{"formula": "oxygen vacancy with 2 incorporated hydrogen atoms near the interface of amorphous HfO2 on amorphous InGaZnO4", "case": "5.7 Å into the amorphous HfO2 from interface 1", "xc": "hybrid DFT (HSE06)", "remark": "one site in one model; a lower structure may be missing; the passivant doesn't stay bonded at the defect; includes a wider rearrangement of the stack; not checked against measurements", "binding energy (positive if bound) relative to 2 separate atoms of interstitial H 5.6 Å into the amorphous HfO2, Fermi level at the VBM of amorphous InGaZnO4 [eV]": 0.15, "E_b (positive = bound) vs. 2 isolated interstitial H atoms 5.6 Å into a-HfO2, E_F at midgap of a-InGaZnO4 [eV]": 0.15, "BE (positive if bound) vs. 2 separate interstitial H 5.6 Å into a-HfO2, E_F set at the a-InGaZnO4 CBM [eV]": 0.15}